First-principles data

| Compound | System | Theory | Remark | Result |
|---|---|---|---|---|
| gas-phase reaction Al(Me-amd)(C2H5)2 → Al(C2H5)2 + Me-amd | Me-amd: N,N'-dimethylacetamidinate | a collision-limit estimate on ωB97M(2)//PBE0-D3(BJ) with Lindemann falloff | not checked against measurements | log10(k_max / s⁻¹) at 300 °C in 100 Pa N2, with k_max an upper bound on the rate constant -25.9 |
| fluorine-passivated wurtzite ZnO(10-10) with 11.9 fluorine atoms per nm² | reaction Zn(N2H4)* + 2 F* → Zn vacancy + ZnF2(N2H4)(g) at a top Zn atom (originally bonded to 4 F and 1 O), 1.34 nm² supercell | rev-vdW-DF2//r²SCAN+rVV10 | not checked against measurements; the surface is metastable, as it has a lower form | energy to desorb the etch product 2.59 eV |
| the reaction Cu(P(CH3)3)(acac)(g) + 3/2 [Al(N(CH3)2)3]2(g) + 7/2 H2(g) → CuAl2(s) + Al(N(CH3)2)2(acac)(g) + P(CH3)3(g) + 7 HN(CH3)2(g) | acac: acetylacetonate | RPBE//rev-vdW-DF2 | this method missed its lab check, putting depositions too far uphill | electronic energy of reaction -0.73 eV; reaction free energy ΔG(T = 200 °C, pi = 1 bar for each gas) -3.32 eV; reaction free energy ΔG(T = 300 °C, pi = 1 bar for each gas) -3.95 eV; reaction free energy ΔG(T = 400 °C, pi = 1 bar for each gas) -4.55 eV |
| MoCl5 adsorbed on TiN(111), with a full layer of O in the places of the next N | coverage 1.08 per nm², intact | r²SCAN+rVV10 | an idealized termination; a bond of the surface opens | shortest Cl_ads–Ti_surf bond distance 2.36 Å; largest change in Mo–Cl bond distance upon adsorption 0.287 Å |